DFT results

| crystal | space group | system | theory | lowest optical phonon frequency at Γ (imaginary shown as negative) [cm-1] |
|---|---|---|---|---|
| δ′-niobium nitride | #194 | (0001) biaxial strain, ε = -2% | PET-MAD-S 1.6 (machine-learned potential) | 191.7 |